DFT results

We ran r2SCAN+rVV10 on the band of the torsion of CH3 bonded to N (mixed with the skeletal bend at Hf bonded to three N and O; rock of CH3 bonded to N; 2 modes per cell) at the reacting site after the step Zn-O-H* + Hf(NMe2)4 → Zn-O-Hf(NMe2)3* + HNMe2 (earlier: ZnMe2 binds at O-H and loses Me as CH4, then H2O replaces the grafted group's Me with OH, releasing CH4) on α-cristobalite SiO₂(101) with a single-silanol density of 4.9 nm⁻² (slab model with a cell area of 1.6 nm²) (remark: such values missed their lab check in r2SCAN+rVV10; the product may have lower forms) and found that its harmonic wavenumber of the band's lowest mode is 324 cm-1 and its harmonic wavenumber of the band's highest mode is 334 cm-1. We ran r2SCAN+rVV10 on the band of the bend of OH bonded to two Al (the highest in wavenumber of 3 such; 2 modes per cell) at the reacting site after the step Ru(dmbd)(CO)3 → Ru(dmbd)(CO)2* + CO (dmbd = 2,3-dimethylbutadiene) on hydroxylated (0001) surface of α-Al₂O₃ at a bridging OH coverage of 15.3 nm⁻² (slab model with a cell area of 1.4 nm²) (remark: such values missed their lab check in r2SCAN+rVV10; the product may have lower forms) and found that its harmonic wavenumber of the band's lowest mode is 921 cm-1 and its harmonic wavenumber of the band's highest mode is 935 cm-1. We ran r2SCAN+rVV10 on the band of the antisymmetric C-H stretch of CH3 bonded to C (2 modes per cell) at the reacting site before the step Et* → CH2=CH2* + H* (earlier: Et is adsorbed alone) on bare Ru(0001) surface (slab model with a cell area of 1.0 nm²) (remark: such values missed their lab check in r2SCAN+rVV10) and found that its harmonic wavenumber of the band's lowest mode is 3072 cm-1 and its harmonic wavenumber of the band's highest mode is 3100 cm-1. When the band of the rock of CH3 bonded to Si (the highest in wavenumber of 3 such; 3 modes per cell) at the reacting site after the step O-H* + SiMe3(NMe2) → O-SiMe3* + HNMe2 on Si₀.₅Ge₀.₅(100), dimers OH-terminated on Si and H-terminated on Ge, alternating sides along the row (slab model with a cell area of 1.2 nm²) is calculated with r2SCAN+rVV10 (remark: one random arrangement of the alloy; the product may have lower forms), the harmonic wavenumber of the band's lowest mode is 856 cm-1, the harmonic wavenumber of the band's highest mode is 877 cm-1, the harmonic wavenumber (as seen by a field normal to the surface) is 876 cm-1 and the harmonic wavenumber (as seen by a field parallel to the surface) is 866 cm-1. We ran r2SCAN+rVV10 on the band of the bend of NH bonded to two Si (mixed with the antisymmetric Si-N stretch of NH bonded to two Si; 2 modes per cell) at the reacting site after the step O-H* + HfCl4 → O-HfCl3* + HCl on β-Si3N4(0001) with 6.0 OH and 6.0 NH per nm² (1.5 nm² cell) (remark: such values missed their lab check in r2SCAN+rVV10; the product may have lower forms) and found that its harmonic wavenumber of the band's lowest mode is 1186 cm-1, its harmonic wavenumber of the band's highest mode is 1195 cm-1, its harmonic wavenumber (as seen by a field normal to the surface) is 1195 cm-1 and its harmonic wavenumber (as seen by a field parallel to the surface) is 1188 cm-1. When the band of the In-O stretch of OH bonded to In and Zn (mixed with the Al-O stretch of O bonded to Al, Ga and In; Ga-O stretch of O bonded to Al, Ga and In; 2 modes per cell) at the reacting site after the step O-H* + O-AlMe2* → (O)2AlMe* + CH4 (earlier: AlMe3 monomer binds at O-H and loses Me as CH4) on amorphous InGaZnO4 with 6.9 OH per nm² (1.2 nm² cell) is calculated with r2SCAN+rVV10 (remark: such values missed their lab check in r2SCAN+rVV10; one small patch, and a learned potential made the glass; noisy force constants; the product may have lower forms), the harmonic wavenumber of the band's lowest mode is 464 cm-1, the harmonic wavenumber of the band's highest mode is 477 cm-1, the harmonic wavenumber (as seen by a field normal to the surface) is 468 cm-1 and the harmonic wavenumber (as seen by a field parallel to the surface) is 473 cm-1. When the band of the C-H stretch of CH bonded to two C and Ru (4 modes per cell) at the reacting site after the step Si-H* + Ru(EtCp)(dmpd) → Si-Ru(EtCp)* + Hdmpd (dmpd = 2,4-dimethylpentadienyl) on Si(100)-(2×1), with one H on each dimer atom (1.2 nm² cell) is calculated with r2SCAN+rVV10 (remark: the product may have lower forms), the harmonic wavenumber of the band's lowest mode is 3199 cm-1 and the harmonic wavenumber of the band's highest mode is 3227 cm-1. We ran r2SCAN+rVV10 on the band of the bend of OH bonded to two Hf (the higher in wavenumber of 2 such; 3 modes per cell) at the reacting site before the step O-H* + TiCl4 → O-TiCl3* + HCl on hydroxylated monoclinic HfO2(-111), with 2.3 terminal OH and 2.3 bridging OH per nm² (1.3 nm² cell) (remark: such values missed their lab check in r2SCAN+rVV10) and found that its harmonic wavenumber of the band's lowest mode is 1080 cm-1 and its harmonic wavenumber of the band's highest mode is 1089 cm-1. We ran r2SCAN+rVV10 on the band of the C-H stretch of CH3 bonded to N (2 modes per cell) at the reacting site after the step SiMe3(NMe2) → SiMe3* + NMe2* on bare Cu(100) surface (slab model with a cell area of 1.0 nm²) (remark: such values missed their lab check in r2SCAN+rVV10; the product may have lower forms) and found that its harmonic wavenumber of the band's lowest mode is 2963 cm-1 and its harmonic wavenumber of the band's highest mode is 2969 cm-1. When the band of the antisymmetric Rh-N stretch of NH2 bonded to two Rh (2 modes per cell) at the reacting site after the step N2H4 → NH2* + NH2* (N2H4 dissociates at its N-N bond) on bare Rh(111) surface (slab model with a cell area of 1.0 nm²) is calculated with r2SCAN+rVV10 (remark: such values missed their lab check in r2SCAN+rVV10; the product may have lower forms), the harmonic wavenumber of the band's lowest mode is 364 cm-1 and the harmonic wavenumber of the band's highest mode is 374 cm-1. When the band of the antisymmetric deformation of CH3 bonded to N (the lower in wavenumber of 2 such; 2 modes per cell) at the reacting site after the step SiMe3(NMe2) → SiMe3* + NMe2* on bare Mo(110) surface (slab model with a cell area of 1.1 nm²) is calculated with r2SCAN+rVV10 (remark: such values missed their lab check in r2SCAN+rVV10; the product may have lower forms), the harmonic wavenumber of the band's lowest mode is 1374 cm-1 and the harmonic wavenumber of the band's highest mode is 1392 cm-1.